With scalar-relativistic PBE0, we obtain for an isolated neutral H–Rh atom pair (lowest electronic state found, relative to the separated-atom limit) (remark: not checked against measurements) an interatomic potential at 0.05 Å of 8504.5 eV, an interatomic potential at 0.07 Å of 5316.1 eV, an interatomic potential at 0.1 Å of 3100.6 eV, an interatomic potential at 0.125 Å of 2144.3 eV, an interatomic potential at 0.15 Å of 1554.8 eV and an interatomic potential at 0.2 Å of 910.7 eV.